formula, symmetry, case, method, remark, result
intermetallic WPt2In, No. 123, -, PET-MAD-S 1.6 (machine-learned potential), -, lowest Γ-point phonon frequency excluding acoustic modes (imaginary reported as negative) 73.25 1/cm
LaZr2Ir2, I4/mmm, -, DFT-HSE06, -, bulk modulus B 134 GPa
scheelite-type yttrium orthovanadate, No. 88, -, WC, doubtful: it includes the strain energy of another functional's geometry, relative energy vs. the I41/amd polymorph 22.14 meV per atom
TiVBr6, P-31m, -, PBEsol+SOC, -, net magnetic moment μ 0.00 μ_B/atom
silver aluminum gallium oxide Ag3AlGa2O6, No. 12, uniaxial strain ∥ [001]: -1%, DFT-r2SCAN, -, ε(0) 10.4
InAl3P3Sb, P3m1, -, MACE-MPA-0 (machine-learned potential), -, lowest Γ-point phonon frequency excluding acoustic modes (imaginary reported as negative) 50.56 1/cm
intermetallic CaScTaAu2, No. 119, -, WC, -, enthalpy of formation -0.20 eV atom⁻¹
tin platinum sulfide SnPtS4, No. 164, at p = 2 GPa, PBEsol on HSE06 bands+SOC, doubtful, out-of-plane (c-axis) hole mobility at 300 K 51.68 cm²/(V s)
Ga5AlP4As2, No. 156, uniaxial strain ∥ [11-20]: +2%, PET-OMat-S (machine-learned potential), -, strain-induced change in total energy 2.727 meV per atom; σ_uniaxial (tensile > 0) 1.936 GPa
SrMgS2O8, No. 148, +3% biaxial (0001) strain at constant perpendicular cell length, HISS, -, calculated band gap E_g 8.92 eV
intermetallic TiIr2In, No. 123, -, PET-OMat-S (machine-learned potential), -, Hill-averaged shear modulus G_H 78.19 GPa; modulus of elasticity (Hill average) 207.1 GPa; C11 268.3 GPa; C12 156.5 GPa; C13 159.4 GPa; C33 278.7 GPa
In5AlAs2Sb4, P3m1, -, MACE-MPA-0 (machine-learned potential), -, enthalpy of formation -0.15 eV atom⁻¹
Sn2Cd2STe2Se, Pm, -, r²SCAN+rVV10, -, "⟨d_NN⟩ (Cd site, 3-fold coordination) 2.873 angstrom"
lead tin zinc telluride Pb2Sn2ZnTe5, No. 156, -, DFT-r2SCAN, -, lowest Γ-point phonon frequency excluding acoustic modes (imaginary reported as negative) 22.63 1/cm
niobium vanadium phosphide Nb3VP4, No. 156, at the lattice parameters of Hf3VP4, PET-OMat-S (machine-learned potential), -, lowest Γ-point phonon frequency excluding acoustic modes (imaginary reported as negative) 90.45 1/cm
GeV2S4Se2, No. 164, -, r²SCAN+rVV10, -, electronic DOS in a window of about ±0.2 eV centered on the Fermi energy 0.311 states/eV per atom; spin polarization P close to the Fermi level 79.54 %; Hill-averaged shear modulus G_H 22.08 GPa; modulus of elasticity (Hill average) 56.09 GPa; C11 125.8 GPa; C12 55.76 GPa